Computed values

[Mn(C₂H₅NO₂)(OH)(H₂O)₄]²⁺(aq), octahedral, quintet, ligand bound by 1 carboxyl O, protonated at amine N; ligand, in any protonation state: glycinate
functional: B3LYP-D4/C-PCM with 12 explicit outer waters
average distance from manganese to the coordinated carboxyl oxygen: 1.931 Å
mean manganese–oxygen distance for coordinated OH⁻: 1.831 Å
d_avg(Mn–OH₂): 2.140 Å
number of hydrogen bonds donated to outer-sphere water molecules: 9
number of H-bonds accepted by the solute from the outer waters: 2